DFT results

The (100) face of tetragonal HfNi2Ge2 (space group I4/mmm) (t_film = 7.6 Å) was studied in HISS, where its calculated band gap Eg equals 0.00 eV. Within TM, the (11-20) face of rhombohedral In3Te (space group R-3m) (t_film = 6.2 Å) is found to have a calculated band gap Eg of 0.00 eV.